According to r2SCAN meta-GGA, La4RhAu3 (space group Pmm2) has a formation energy per atom of -0.87 eV atom⁻¹.
According to r2SCAN meta-GGA, CeRuS3 (space group No. 62) has a formation energy per atom of -1.44 eV atom⁻¹.
According to r2SCAN meta-GGA, Co2CrSi (space group Fm-3m) has a formation energy per atom of -0.32 eV atom⁻¹.
At the r2SCAN meta-GGA level, FeCoB2 (space group No. 31) shows a formation energy per atom of -0.24 eV atom⁻¹.